| formula | case | theory | remark | result |
|---|---|---|---|---|
| a-Si3N4 slab terminated by NH2 (4.3 nm⁻²) and NH (4.3 nm⁻²) | MoCl5 adsorbed on a full inhibitor layer of benzoic acid (bound by PhCOOH + NH2* → C7H5O2* + NH3; 4.3 per nm²), 10 Pa gas pressure, 1.16 nm² cell | transition-state theory on rev-vdW-DF2//r2SCAN+rVV10 | not checked against measurements; one patch of a glass that a learned potential made; the slab has a lower form; with estimated vibrations | common logarithm of the fraction of sites occupied by the intact molecule at equilibrium at 400 °C, disregarding reactions -9.1 |
| BN* → B* + N* on Mo(110) | - | RPBE//rev-vdW-DF2 | not checked against measurements | ΔE of reaction with adsorbates at infinite separation 0.40 eV |